Calculated properties

r2SCAN+rVV10 predicts that AgAuTe (space group Cmcm) has an E_f of 0.02 eV atom⁻¹.
DFT-r2SCAN predicts that HfTaGaC (space group R3m) has a net magnetic moment μ of 0.00 μB per atom.
r2SCAN+U predicts that ZnFe3O4 (space group P4_2/mmc) has an E_f of -1.45 eV atom⁻¹.
DFT-r2SCAN gives Na9GaS6 (space group I-4) a volume of 22.8 Å3/atom.
DFT-PBE predicts that Sr2Cu2S3 (space group R-3m) (no spin) has a ρ_calc of 4.44 g/cm^3 and a cohesive energy of 4.04 eV atom⁻¹.
DFT-r2SCAN predicts that CuFe2O4 (space group P4122) has an E_f of -1.39 eV atom⁻¹. When CuFe2O4 (phase not stated) is measured, the formation enthalpy is -230.69 kcal/mol (single crystal, 298 K).
DD-RSH-CAM with spin-orbit coupling predicts that Rb4SnCl6 (space group R-3c) has a calculated DD-RSH-CAM minimum direct gap minus fundamental gap of 0.01 eV.
PBEsol+DMFT at 600 K with a fixed double counting, paramagnetic predicts that Ti4CrGa3 (space group I4/mcm) (double counting: fixed, kelvin: 600) has a band gap of the paramagnetic state from DMFT of 0.0 eV, a DFT+DMFT mass enhancement factor of 1.4, a coefficient of the T-linear electronic heat capacity per formula unit in DMFT of 34.1 mJ/(mol K²), a maximum persistent local moment μ_loc (one Cartesian component, paramagnetic DMFT) of 0.9 μB and a highest DMFT-calculated instantaneous local moment along the quantization axis of 2.36 μB.
r2SCAN+rVV10 predicts that K2SrTe2 (space group P-3m1) has a volume of 40.1 Å3/atom.
DFT-r2SCAN predicts that Y2FeCo3 (space group R-3m) has a net magnetic moment μ of 0.83 μB per atom.
DFT-r2SCAN gives La2Ir2Zn (space group Immm) an elastic shear modulus of 23 GPa and an elastic modulus (E) of 66 GPa.
r2SCAN+U predicts that LiMnFeO4 (space group Cc) has a calculated band-gap energy of 1.22 eV.
r2SCAN+U, with Ho³⁺ and U = 5 eV gives HoAgSe2 (space group P2_12_12_1) (U: 5, valence: 3) a position of the highest occupied 4f level (r2SCAN+U) of -5.9 eV and an energy position of the first unoccupied 4f state from r²SCAN+U of 2.2 eV.
DFT-r2SCAN predicts that NaPS3 (space group P2_1/m) has a volume of 24.1 Å3/atom.
DFT-HSE06 predicts that KRaBi (space group F-43m) has a calculated lowest direct bandgap of 1.43 eV.
DFT-PBE predicts that PtSi2B2P4 (space group P1) has an E_f of -0.38 eV atom⁻¹.
r2SCAN+U predicts that Mg4FeO5 (space group R-3m) has a ρ_calc of 4.08 g/cm^3 and a formation energy ΔE_cp relative to the most competing phases of 9 meV/atom.
DFT-r2SCAN predicts that K2Zn3Nb2S9 (space group P1) has a calculated lowest direct bandgap of 2.29 eV.
r2SCAN+U gives BaCo2O4 (space group C2/m) a volume of 15.3 Å3/atom.
DFT-r2SCAN predicts that Zr2NbAl (space group P42/mmc) has a ρ_calc of 6.32 g/cm^3, a formation energy ΔE_cp relative to the most competing phases of 113 meV/atom, a cohesive energy of 5.54 eV atom⁻¹ and an electronic density of states at the Fermi level N(E_F) of 1.16 per eV per atom.
DFT-r2SCAN gives the (101) surface of Mn2Fe2N (space group P4/mmm) a surface energy per unit area of 2.21 J m⁻².
r2SCAN+U predicts that Cs3Ni2F10 (space group Pmmm) (remark: the magnetic order is undecided) has a largest atomic magnetic moment of 0.79 μB, a volume magnetization μ_0M of 0.03 T, a magnitude of the spin polarisation P at the Fermi energy of 100 % and an energy advantage of parallel spin alignment over the best alternative arrangement of 0.0 meV per magnetic atom.
r2SCAN+rVV10 gives Co2(AsO4)F (space group I4_1/amd) a largest atomic magnetic moment of 2.56 μB, a volume magnetization μ_0M of 0.00 T and an energy advantage of parallel spin alignment over the best alternative arrangement of -17 meV per magnetic atom.
DFT-PBEsol gives ThNbAsH (space group P4/nmm) a net magnetic moment μ of 0.00 μB per atom.